Calculated properties

According to rev-vdW-DF2, the reaction cyclo[C(CCH)CHCHCHCHCH]* → cyclo[C(CCH)CCHCHCHCH]* + H* on Mo(110) precovered with 10.7 O per nm² (1.12 nm² cell) (remark: this method missed its lab check on clean surfaces' barriers; the layer rearranges into a higher form than its reference, and a lower one may exist; the layer rearranges into a lower form than its reference; the layer has a lower arrangement that the search missed) has an Ea,rev (from separately adsorbed products) of 1.05 eV.
According to RPBE//rev-vdW-DF2, HCl* dissociation into Cl* and H* on I-covered Rh(111) (6.0 I atoms nm⁻²) (1.01 nm² cell) has an Ea,rev (from separately adsorbed products) of 0.66 eV.
According to r2SCAN+rVV10//rev-vdW-DF2, the reaction SiCl2SiCl3* → SiCl3* + SiCl2* on Si-terminated tetragonal MoSi2(112) precovered with 3.2 CH per nm² (1.24 nm² cell) (remark: the same calculation in rev-vdW-DF2 missed its lab check on clean surfaces' barriers; the surface itself rearranges; the barrier may be too high, as the path starts above the reactants' lowest state) has an Ea,rev (from separately adsorbed products) of 1.70 eV.
According to RPBE//rev-vdW-DF2, the reaction Si2H6* → SiH3SiH2* + H* on Ru(0001) precovered with 1.9 acac per nm² (1.59 nm² cell, acac: acetylacetonate) (remark: an adsorbate has partly split; an adsorbed state may be short-lived) has an Ea,rev (from separately adsorbed products) of 0.26 eV.